PBEsol ΔSCF on r2SCAN+rVV10 geometries predicts that a surface O atom (bonded to 2 Si; 2.8 Å below the adsorbate-free surface's top heavy atom) beside reacted RuO4 (turned into CH3O4Ru (with CH3 from the slab, on Si)) on amorphous SiO2 with 4.1 Si-CH3 per nm² (coverage 0.69 per nm²) (remark: its lab check passed, but had no case like this; one small patch, and a learned potential made the glass; other products may be lower) has a BE(O 1s) relative to E_vac of the surface prior to adsorption (single-line experimental calibration) of 537.33 eV and an O 1s BE shift from the substrate signal of 0.03 eV.

PBEsol ΔSCF on r2SCAN+rVV10 geometries gives an O atom (in CH3O3S; bonded to S, and to Hf of the surface; one of 2 alike) of reacted MeSO3H (split into CH3O3S (on Hf) and H (on O)) on HfO2 (amorphous, 6.7 surface OH per nm²) (adsorbed at an areal density of 0.84/nm²) (remark: its lab check passed, but had no case like this; one small patch, and a learned potential made the glass; other products may be lower) a BE(O 1s) relative to E_vac of the surface prior to adsorption (single-line experimental calibration) of 536.26 eV and an O 1s BE shift from the substrate signal of 1.75 eV.

PBEsol ΔSCF on r2SCAN+rVV10 geometries gives a surface O atom (bonded to 3 Al; 2.8 Å below the surface's top heavy atom; one of 14 alike) of chlorinated α-Al2O3(0001), with 5.1 terminal Cl and 5.1 bridging OH per nm² (remark: its lab check passed, but had no case like this) an O 1s BE (vs. E_vac, one-point calibration to experiment) of 537.70 eV and an O 1s BE shift from the substrate signal of -0.34 eV.